DFT results

formula	space group	system	method	remark	result
Ga₃AlAg₆Sr₂	P6̄m2	-	HSE06	-	Γ-point frequency of the computational cell's topmost phonon branch 256.3 1/cm; enthalpy of mixing ΔH_mix from the P6/mmm end members SrAg₃Ga₂ and SrAg₃Al₂ 1.899 meV/atom
D019 Ir₃Mo	-	+1.2% (112̄0) biaxial strain	OFR2	-	calculated band gap 0.00 eV
GaSc₂YN₄	Cmmm	-	PBEsol	-	compression modulus 196 GPa
InCu₂Zr	Fm3̄m	-	PET-OMAD-S (machine-learned potential)	-	lowest q = 0 optical phonon frequency ν_opt (minus sign if imaginary) 130.5 1/cm
BiSc₂SbO₈	Immm	-	MACE-MPA-0 (machine-learned potential)	-	compression modulus 162 GPa
Zn₂ScLa	Fm3̄m	-	LDA	-	average volume per atom 21.3 A^3/atom
MgCaGe	P6₃mc	-	r2SCAN	-	E_f -0.58 eV atom⁻¹
CaFe2I6	C2/m	-	BEEF-vdW	-	maximum local spin moment 3.410 μ_B
V₆N	P3̄1m	lattice fixed to that of Mn₆N	HSE06	-	density of states within about 0.2 eV of the Fermi energy 0.851 states/eV per atom
ULi₃O₄	I4/mmm	+1% axial strain in the [100] direction	HISS	-	calculated band gap 5.15 eV
ordered Hf₀.₂₅Zr₀.₇₅O₂	I4̄2m	-	r2SCAN	-	E_f -3.80 eV atom⁻¹
ZnCdSSe	R3m	-	r2SCAN	-	unit-cell edge length a 4.060 Å; unit cell dimension c 40.33 Å; crystallographic density D_x 5.000 g/cm³; mean NN distance 2.438 Å
MgAg2SiS4	I-42m	at 4 GPa	PBEsol	-	lowest q = 0 optical phonon frequency ν_opt (minus sign if imaginary) 34.11 1/cm; orientationally averaged electronic relative permittivity ε_r,∞ 6.186; isotropically averaged refractive index n(λ → ∞) 2.487; signed birefringence (n_ε − n_ω) 0.146
Ag₂PdTi₃	P4/mmm	-	r2SCAN+D3(BJ)-ATM	-	net magnetization 0.50 μ_B/atom
Ga₂LuN₃	Imm2	-	PBEsol	-	lowest q = 0 optical phonon frequency ν_opt (minus sign if imaginary) 109.5 1/cm; orientationally averaged electronic relative permittivity ε_r,∞ 6.484; isotropically averaged refractive index n(λ → ∞) 2.546
Al₇Ru	P4/mmm	-	r2SCAN	-	average volume per atom 15.1 A^3/atom
ordered Ba₀.₅Ca₀.₅Y₂	P4/mmm	-	PBEsol	-	density of states within about 0.2 eV of the Fermi energy 1.775 states/eV per atom; Voigt–Reuss–Hill shear modulus 13.90 GPa; E_Hill 35.60 GPa; single-crystal elastic constant C11 52.70 GPa; single-crystal elastic constant C12 6.37 GPa; single-crystal elastic constant C13 21.72 GPa
AlGa₅N₂Sb₄	P3m1	-	LDA	doubtful: it includes the strain energy of another functional's geometry	E_f 0.12 eV atom⁻¹
antiperovskite K₃OI	-	-	r2SCAN	-	calculated E_g^dir 1.592 eV
AuAgCuNa₃C₆	Cm	-	r2SCAN+SOC	-	electron band mass 0.32 m_0
NiGe	P6₃/mmc	-	LDA	-	density of states within about 0.2 eV of the Fermi energy 0.487 states/eV per atom; average band velocity magnitude at E_F 6.771 10⁵ m/s
Al₆PAs₅	C222	+1.5% (001) biaxial strain	GFN1-xTB (tight binding)	-	average volume per atom 21.8 A^3/atom
ordered Hf₃Te₀.₅Se₁.₅	Amm2	-	r2SCAN+D3(BJ)	-	unit-cell edge length a 5.046 Å; lattice constant b 5.045 Å; unit cell dimension c 17.36 Å; crystallographic density D_x 10.78 g/cm³; mean NN distance 2.759 Å; minimum distance from Te to its nearest neighbors 2.879 Å
Ga₂In₂SSe₃	Pm	-3% (001) biaxial strain	PET-OMat-S+D3(BJ) (machine-learned potential)	-	energy relative to the unstrained structure 14.67 meV/atom; mean biaxial stress (tension positive) -3.177 GPa